First-principles data

According to r2SCAN+U, K$_{2}$VP$_{2}$O$_{8}$ in #147 has a theoretical band gap of 1.06 eV.
According to an optimally tuned hybrid with spin-orbit coupling, GaBe$_{2}$PN$_{4}$ in #31 has a theoretical band gap of 6.92 eV.